Calculated properties

ordered Cs₁.₅K₀.₅LiP [Pm] (sheared by +3.38% between the [001] and [010] axes) was studied in r2SCAN (remark: without LO-TO splitting), where its highest-frequency Γ mode without LO–TO splitting equals 515 cm^-1.

Within HSE06, CoNi₂IrAl₄ [Pmmm] (remark: without LO-TO splitting) is found to have a highest-frequency Γ mode without LO–TO splitting of 441 cm^-1.

Within PBEsol, K₃Ag₂AuF₆ [C2/m] (remark: without LO-TO splitting) is found to have a highest-frequency Γ mode without LO–TO splitting of 527 cm^-1.

ordered BeMgSe₁.₅Te₀.₅ [R3m] was studied in r2SCAN (remark: without LO-TO splitting), where its highest-frequency Γ mode without LO–TO splitting equals 550 cm^-1.

Ta₄Rh₃ [P6/mmm] was studied in PBEsol (remark: without LO-TO splitting), where its highest-frequency Γ mode without LO–TO splitting equals 318 cm^-1.

Pb2SbI [R-3m] was studied in PET-OMAD-S (machine-learned potential) (remark: without LO-TO splitting), where its highest-frequency Γ mode without LO–TO splitting equals 108 cm^-1.

Within PBEsol, NbRhNi [I4mm] (remark: without LO-TO splitting) is found to have a highest-frequency Γ mode without LO–TO splitting of 236 cm^-1.

Within r2SCAN, ordered Tl₂Sb₀.₅P₀.₅Bi [I4̄] (remark: without LO-TO splitting) is found to have a highest-frequency Γ mode without LO–TO splitting of 251 cm^-1.

Within r2SCAN+D3(BJ), SbNS₂F₆ [C2/m] (P = 1 GPa) (remark: without LO-TO splitting) is found to have a highest-frequency Γ mode without LO–TO splitting of 1560 cm^-1.

LiBeBi [P6₃mc] was studied in PET-OMAD-S+D3(BJ) (machine-learned potential) (remark: without LO-TO splitting), where its highest-frequency Γ mode without LO–TO splitting equals 453 cm^-1.

HfNb3CN3 [Pm-3m] was studied in PBEsol (remark: without LO-TO splitting), where its highest-frequency Γ mode without LO–TO splitting equals 566 cm^-1.

ordered Cd₀.₂Hg₀.₄Zn₀.₄Se [R3m] (under biaxial strain of +3.6% in the (0001) plane) was studied in PET-OMAD-S (machine-learned potential) (remark: without LO-TO splitting), where its highest-frequency Γ mode without LO–TO splitting equals 216 cm^-1.

AlTlSb2 [I-42d] (on the lattice of AlTlBi2) was studied in PET-MAD-S 1.6 (machine-learned potential) (remark: without LO-TO splitting), where its highest-frequency Γ mode without LO–TO splitting equals 281 cm^-1.

Within PET-OMat-S (machine-learned potential), MoCo [P4/mmm] (remark: without LO-TO splitting) is found to have a highest-frequency Γ mode without LO–TO splitting of 228 cm^-1.

In₄BSb₅ [R3m] was studied in PBEsol (remark: without LO-TO splitting), where its highest-frequency Γ mode without LO–TO splitting equals 511 cm^-1.

Within rVV10, Sn2OH2 [C2/m] (on the lattice of Sn2OF2) (remark: without LO-TO splitting) is found to have a highest-frequency Γ mode without LO–TO splitting of 1212 cm^-1.